GGA-PBEsol run on CoCuGaAs (Pmn2_1, #31), mercury substitutional on gallium, 1 of 8 replaced finished: density of states within about 0.4 eV of the Fermi level = 0.451 states/eV per atom
PBE+D3 run on InAlAsSb (R3m), (11-20) surface, 4.3 Å film finished: theoretical smallest direct gap = 1.735 eV
HSE06@PBE run on AlBN2 (R3m), (11-20) surface, 5.7 Å film finished: theoretical smallest direct gap = 4.101 eV
r²SCAN run on costibite cobalt antimony sulfide, (100) surface, film 3.6 angstroms in thickness finished: electron affinity = 4.62 eV
PET-OMat-S (machine-learned potential) run on Ni2InSb (Pmn2_1, #31), (100) surface, film 7.6 angstroms in thickness finished: surface energy = 1.04 J/m2
HSE06@PBE run on In2AlAs3 (I-4m2, #119), (100) surface, film 6.4 angstroms in thickness finished: theoretical smallest direct gap = 1.417 eV
GGA-PBE run on Fe4Co6Mn5Ni (Fmmm, #69) (remark: doubtful) finished: density = 8.550 g/cm³, mean distance to the nearest neighbour = 2.476 Å, lattice constant a = 6.986 Å, lattice constant b = 7.091 Å, lattice constant c = 14.28 Å, mean distance from Ni to its 12 nearest neighbours = 2.508 Å
MACE-MPA-0 (machine-learned potential) run on iridium dioxide (IrO2) (P4_2/mnm, #136), neutral oxygen vacancy, in the oxygen-rich limit, using a cell of 24 atoms finished: formation energy = 3.86 eV
GGA-PBE run on ReSTe (F-43m, #216), (001) surface, film 10.0 angstroms in thickness finished: work function = 4.40 eV
GGA-PBEsol run on ordered Sc0.5Al0.5N, (11-20) film, thickness ≈ 9 Å, indexed as {110} in the underlying cubic cell, In substituted for the outermost Al finished: electron affinity = 3.35 eV
GGA-PBE run on Ni2GeSi (Pmn21), (100) surface, 6.8 Å film finished: surface energy = 1.58 J/m2
r²SCAN run on EuZn2P2 (P-3m1, #164) finished: largest spin moment on one atom = 6.750 μB
DFT-LDA run on Pd2SeTe (P-6m2), (11-20) surface, 8.1 Å film (remark: doubtful: it includes the strain energy of another functional's geometry) finished: surface energy = 0.69 J/m2
r²SCAN run on ordered CdSe0.375Te0.625 (Pm, #6), indium substitutional on cadmium (site 6 of 8), 12.5% In-doped finished: lattice constant a = 7.849 Å, lattice constant b = 4.644 Å, lattice constant c = 14.93 Å, mean distance from the doped site to its 4 nearest neighbours = 2.790 Å, change in volume per atom = 1.969 %
GGA-PBEsol run on GaAlSb2 (R3m), (11-20) surface, 4.3 Å film finished: mean distance to the nearest neighbour = 2.609 Å, distance between the film's outermost nuclei = 2.775 Å, shortest distance between two atoms = 2.600 Å
PET-OMat-S (machine-learned potential) run on AgBiS (Pnma, #62), (010) surface, film 4.4 angstroms in thickness finished: surface energy = 0.21 J/m2
GGA-PBEsol run on Be2BiI (P3m1), (11-20) surface, 6.2 Å film (remark: doubtful: the cells may differ in a second way, such as a distortion that only some of them made, so their differences needn't come from the stated change) finished: mean distance to the nearest neighbour = 2.290 Å, distance between the film's outermost nuclei = 4.052 Å, shortest distance between two atoms = 2.096 Å
DFT-LDA run on Sr2CaO3 (P-3m1), neutral Ca-on-Sr antisite, under -2.4% of biaxial strain in the (0001) plane ({111} on the underlying cubic axes), 24-atom cell, from the pure elements (remark: doubtful: it includes the strain energy of another functional's geometry) finished: formation energy = -0.19 eV
GGA-PBE run on VO2(B) (C2/m), (001) surface, 12.3 Å film finished: work function = 4.74 eV [experimental value: VO2 (P21/c): work function = 4.81 eV]
GGA-PBEsol run on Ba2CaB2O6 (C2/m), (100) surface, 12.6 Å film finished: mean distance to the nearest neighbour = 1.715 Å, distance between the film's outermost nuclei = 12.18 Å, shortest distance between two atoms = 1.353 Å
GFN1-xTB (tight binding) run on B4N3As (Pmm2, #25), germanium substitutional on boron (next to 4 N), 25% Ge-doped finished: density of states within about 0.4 eV of the Fermi level = 0.139 states/eV per atom
GGA-PBE run on iron diantimonide (FeSb2) (Pnnm, #58) finished: formation energy = 0.10 eV/atom [experimental value: formation enthalpy = -15.1 kJ/mol (298 K)]
DFT-LDA run on ordered Sn0.75Ge0.25Te0.5S0.5Se, sheet (remark: doubtful) finished: work function = 5.30 eV
r²SCAN run on Sn2GeSSe5 (Cm, #8), sheet, 1L nanosheet (remark: doubtful) finished: ionization potential = 6.29 eV
GGA-PBEsol run on ordered Hf0.2Zr0.6Ti0.2N (R3m, #160), neutral nitrogen vacancy (site 1 of 5), 40 atoms per supercell finished: density of states within about 0.4 eV of the Fermi level = 0.327 states/eV per atom
GGA-PBEsol run on ZrCo2 (Fd-3m), Hf substituting for Zr, 12.5% Hf finished: lattice constant a = 6.793 Å, mean distance from the doped site to its 16 nearest neighbours = 2.840 Å, change in volume per atom = -0.229 %
r²SCAN run on AlB2-type YB2 (P6/mmm), neutral H interstitial, 24-atom cell, Y-rich finished: formation energy = 0.06 eV
PBEsol+D3 run on ordered Ga0.8Al0.2Sb (R3m, #160), (11-20) surface, film 8.8 angstroms in thickness (remark: doubtful: it includes the strain energy of another functional's geometry) finished: surface energy = 0.72 J/m2
SevenNet-0 (machine-learned potential) run on PbAl2SnO6 (R3, #146) finished: elastic constant C44 = 49.95 GPa, Poisson's ratio (Hill average) = 0.297, longitudinal speed of sound in a polycrystal = 5.698 km/s, transverse speed of sound in a polycrystal = 3.063 km/s, elastic Debye temperature = 454.2 K
TPSS run on BaIrAgIn2 (I4mm, #107) finished: density of states within about 0.4 eV of the Fermi level = 0.598 states/eV per atom
r2SCAN+D3(BJ)-ATM run on SnGeO4 (P2/c), neutral Ge vacancy, 24-atom cell finished: net spin moment of the cell = 4 μB, largest spin moment on one atom = 0.764 μB
HSE06@PBE run on orthorhombic calcium chloride (Pnnm, #58), (010) surface, film 16.2 angstroms in thickness finished: ionization potential = 8.82 eV